Mn2Ti2HfH2 (space group I4/mmm) by r2SCAN -> K0 79 GPa
GaPa6Si (space group Fm-3m) by r2SCAN -> K0 110 GPa
Be4LiP3 (space group Cmcm) by r2SCAN -> K0 82 GPa
MoWO2Cl4 (space group C2/m) by r2SCAN+U+rVV10 -> K0 41 GPa